First-principles data

RhBa3C3N3 (0001) [P6_3/m], 5.7 Å thick | HISS (remark: doubtful: it includes the strain energy of another functional's geometry) | surface energy: 0.53 J/m²
chalcopyrite InAgTe2 | MS1 | computed widest gap near the Fermi level: 0.277 eV | computed gap between filled and empty levels: 0.277 eV [measured: band gap = 0.97 eV (chalcopyrite, 300 K)]